Compound  System  Theory  Remark  Result
bilayer of GaSe-type GaInS2 (S-In-Ga-S from the bottom) on GaSe in AbbA AccA stacking  anion positions in capital letters, lowest plane first, strained to remove the lattice mismatch  LDA  not checked against measurements  energy vs. the AbbA BaaB stacking 57.49 meV per unit cell; interlayer distance between facing atomic planes 3.690 angstrom; dipole potential step (upper vacuum relative to lower vacuum) 293.7 mV
4H-CSi  nearest-neighbor H_i–P_C pair, C k-site, spin moment 0 μB at q = +2, 1 μB at q = +1, not the ground-state structure at q = +1 but a metastable one  DD-r²SCAN  one charge is never the lowest (negative U); it has rearranged away from the named sites; the pair isn't bound at some charges  total mass-weighted distortion ΔQ (+2/+1) 1.32 amu^½ Å; largest shift in atomic position between the relaxed +2 and +1 charge states 0.47 angstrom